DFT results

[r²SCAN+rVV10] low-cristobalite SiO2(101) with surface Si–CH3 species at an areal density of 4.9 nm⁻², surface C atom (bonded to 3 H, and to F of the adsorbate; 0.8 Å above the adsorbate-free surface's top heavy atom) beside reacted F2 (split into CH3F (with CH3 from the slab, with no bond to the surface) and F (on Si)), adsorbed at an areal density of 0.61/nm² (remark: other products may be lower): interatomic distance between bonded C and H atoms = 1.09 Å, surface–adsorbate C–F bond length = 1.40 Å